DFT results

Q: What does rev-vdW-DF2 give for In_3 cluster on the clean m-HfO$_{2}$(-111) surface (unreacted with the surface) (remark: the same calculation in r2SCAN+rVV10 missed its lab check; the heaped form may be barely stable, or a saddle)?
A: The energy of the heaped or upright form less the flat-lying form is 0.52 eV.